DFT-r2SCAN gives a neutral vacant germanium site (site 4 of 7) in trigonal Ge7 Si5 (P3m1, no. 156) (48-atom cell, Ge-rich) (remark: doubtful) a defect formation energy of 2.7 eV.
DFT-PBEsol gives a neutral platinum interstitial in vacancy-ordered double perovskite Cs2PtI6 (36-atom cell, from the pure elements) (remark: doubtful) a defect formation energy of 0.5 eV.